R8 silicon was studied in DFT (PBEsol), where its energy relative to the diamond structure equals 114.8 meV/atom.
Within RPBE, C (space group R-3) is found to have an energy relative to the diamond structure of 818.2 meV/atom.